{"compound": "Cs₂BaBr₄", "space_group": "I4̄2d", "method": "r²SCAN", "bulk elastic modulus [GPa]": 18}
{"compound": "LiLa₂YHfTiO₉", "space_group": "P1̄", "method": "r²SCAN", "bulk elastic modulus [GPa]": 133}
{"compound": "ScInO₃", "space_group": "R3̄", "method": "r²SCAN", "bulk elastic modulus [GPa]": 183}
{"compound": "TeS7", "space_group": "P212121", "method": "r2SCAN+rVV10", "bulk elastic modulus [GPa]": 10}
{"compound": "BaMnF₄ (barium manganese fluoride)", "space_group": "Cmc2₁", "method": "r2SCAN+U", "bulk elastic modulus [GPa]": 58}
{"compound": "TiVN2", "space_group": "R-3m", "system": "no spin", "method": "r²SCAN", "bulk elastic modulus [GPa]": 316}
{"compound": "cubic perovskite silver niobate", "method": "r²SCAN", "bulk elastic modulus [GPa]": 213}
{"compound": "PbGeF₆", "space_group": "R3̄", "method": "r²SCAN", "bulk elastic modulus [GPa]": 18}
{"compound": "CuBO₂", "space_group": "I4̄2d", "method": "r²SCAN", "bulk elastic modulus [GPa]": 226}
{"compound": "C₂N₂Se₂", "space_group": "P2₁2₁2₁", "method": "r2SCAN+rVV10", "bulk elastic modulus [GPa]": 11}
{"compound": "Y₃HfN₄", "space_group": "Cmmm", "method": "r²SCAN", "bulk elastic modulus [GPa]": 196}
{"compound": "elpasolite Rb₂NaCrF₆", "method": "r2SCAN+U", "bulk elastic modulus [GPa]": 49}
{"compound": "RbAgFeF₆", "space_group": "Imma", "method": "r²SCAN", "bulk elastic modulus [GPa]": 60}
{"compound": "Zr₄VMn₆Si", "space_group": "P3̄m1", "method": "r²SCAN", "bulk elastic modulus [GPa]": 91}
{"compound": "V3Mn3C", "space_group": "Fd-3m", "method": "r²SCAN", "bulk elastic modulus [GPa]": 146}
{"compound": "Zr₄TaNbN₆", "space_group": "R3m", "method": "r²SCAN", "bulk elastic modulus [GPa]": 284}